DFT (PBEsol) predicts that BaCaNSbSr in Pmmm, orthorhombic has an elastic Debye temperature of 301.9 K. DFT (PBEsol) gives Nb4S3Se3 in Pm, monoclinic an elastic Debye temperature of 355.3 K. MACE-MPA-0 (machine-learned potential) gives K2RbAuBr2 in Imm2 an elastic Debye temperature of 131.7 K. DFT (PBEsol) gives Ag8AuPt2 in C2/m, monoclinic an elastic Debye temperature of 231.7 K. DFT (PBEsol) gives AuBaMg2 in R3m, rhombohedral an elastic Debye temperature of 168.7 K. MACE-MPA-0 (machine-learned potential) gives CsLi3Nb2S12Ta2 in C2/m, monoclinic an elastic Debye temperature of 318.8 K. DFT (PBEsol) gives CS2Sc4Se in I4/mmm, tetragonal an elastic Debye temperature of 547.8 K. r2SCAN meta-GGA gives SiY in Cmcm, orthorhombic an elastic Debye temperature of 454.7 K. r2SCAN meta-GGA predicts that FeMnMo2V4 in Pmm2, orthorhombic has an elastic Debye temperature of 505.3 K. HSE06 hybrid DFT gives AgAlSeSiTe3 in P1, triclinic an elastic Debye temperature of 202.2 K. DFT (PBEsol) predicts that Pb3Se2SnTe2 in Cm, monoclinic has an elastic Debye temperature of 197.1 K. CHGNet 0.3.0+D3(BJ) (machine-learned potential) predicts that HfMo2O10Zr in P-1, triclinic has an elastic Debye temperature of 290.8 K. DFT (PBEsol) gives InGa4As2Sb3 in R3m an elastic Debye temperature of 260.1 K. HSE06 hybrid DFT predicts that PdPtTi10 in C2/m, monoclinic has an elastic Debye temperature of 373.3 K. SevenNet-0 (machine-learned potential) predicts that AsBa4P3Zn2 in P1, triclinic has an elastic Debye temperature of 181.5 K. DFT (PBEsol) gives Nb2WMo6 in C2/m an elastic Debye temperature of 430.7 K.